| Compound | Symmetry | Method | Result |
|---|---|---|---|
| BaCu3Zn9 | C2/m, #12 | r2SCAN | unscreened Drude plasma frequency ħω_p 5.04 eV; smallest eigenvalue of the unscreened plasma frequency tensor 4.69 eV; ħω of the lowest plasmon 11.55 eV; LSPR quality factor −ε′/ε″ (λ = 633 nm) 0.66; solar-weighted absorptance of an optically thick sample 26 %; fraction of daylight transmitted by a 10-nm-thick film 19 % |
| MgIrPdSn | F-43m, #216 | r2SCAN | wavelength of the dip in R(λ) 440 nm; dip reflectance 32 % |
| TaPd4Au3 | C2/m, #12 | r2SCAN | unscreened Drude plasma frequency ħω_p 3.72 eV; smallest eigenvalue of the unscreened plasma frequency tensor 3.15 eV; ħω of the lowest plasmon 21.28 eV; solar-weighted absorptance of an optically thick sample 40 %; fraction of daylight transmitted by a 10-nm-thick film 14 %; hyperbolic window width 0.00 eV |
| Ba2OTe | Cmcm, #63 | r2SCAN+rVV10 | Ba 5p electron count per atom (filled states) 5.9; Ba 5p-band center vs. VBM (occupied states) -12.06 eV; O 2p electron count per atom (filled states) 5.4; O 2p-band center vs. VBM (occupied states) -1.37 eV; Te 5s electron count per atom (filled states) 1.9; Te 5s-band center vs. VBM (occupied states) -9.49 eV |
| NaB3O5 | Pna2_1, #33 | r2SCAN | shortest B–O distance 1.35 Å; shortest Na–O distance 2.24 Å |
| MnNi6Ir2 | P-1 | r2SCAN | elastic modulus c45 -27.9 GPa; elastic modulus c46 -5.2 GPa; elastic modulus c56 11.0 GPa |
| MgZn2-type CrBe2 | - | r2SCAN | effective hole mass parallel to the ab plane 1.3 m_e; mh* (∥ c) 1.4 m_e |
| Cs2ScF5 | P4/mmm, #123 | r2SCAN | effective mass of electrons 4.40 m_e |
| Sr6RhZn2 | P2_1/c, #14 | r2SCAN | shortest Sr–Rh distance 2.89 Å; shortest Sr–Zn distance 3.30 Å |
| Y6SiAs2S3 | C2/m, #12 | r2SCAN | barycentre of the filled part of the As 4p band referenced to the Fermi energy -3.16 eV; S 3p electron count per atom (filled states) 4.7; barycentre of the filled part of the S 3p band referenced to the Fermi energy -5.07 eV |
| Pt3Cu2Ga | Cmmm, #65 | r2SCAN | plasma frequency ωp 6.19 eV; Fermi velocity vF (rms) 8.00 ×10⁵ m/s; product of resistivity and mean free path 10.8 ×10⁻¹⁶ Ω m²; minimum plasma frequency 5.39 eV; ħω_p (max) 6.97 eV; ρ0λ along the best axis 9.15 ×10⁻¹⁶ Ω m² |
| Ca2YVO6 | P2_1/c, #14 | r2SCAN shifted to the HSE06 gap | energy at which direct absorption first reaches 1 per micrometre 3.34 eV; computed E_onset − Eg 0.13 eV; energy at which direct absorption first reaches 10 per micrometre 3.43 eV; optical absorption coefficient for vertical transitions at a wavelength of 589 nm 0.00 per μm; ideal solar cell efficiency for a 0.5 μm thick absorber with direct absorption only 2.1 % |